Computed values

HSE06 hybrid DFT gives a complex of a Si atom occupying a Hf lattice site and a Mg atom occupying a Hf lattice site in HfO2 (hafnium dioxide) in No. 29 (charge -3, spin 1/2, about C1 symmetry, nucleus: Hf with 7 O at 2.08 to 2.21 Å, 3.3 Å from the atom with the most spin) (remark: the electron may be partly the host's own; the isotropic part lacks core polarization) a ¹⁷⁷Hf HFC principal value A_ii (lowest in magnitude) of 7.47 MHz, a hafnium-177 hyperfine interaction tensor eigenvalue with the middle absolute value of 7.48 MHz and a ¹⁷⁷Hf A-tensor eigenvalue of largest magnitude of 9.36 MHz.